Calculated properties

Crystal, Case, Theory, Remark, Minimum interatomic distance between O of the adsorbed molecule and Ru of the substrate surface [Å], Bader net charge of the adsorbate [e]
bare Ru(0001) surface, "tris(tert-butoxy)(hydroxy)silane adsorbed, A = 1.01 nm² per cell", r2SCAN+rVV10, crowded by its periodic images, 2.21, -0.07